A neutral Nb vacancy in Ti3NbC2 (Imm2) (24-atom cell) was studied in DFT-r2SCAN, where its DOS within ~0.4 eV of EF equals 0.593 states/eV per atom.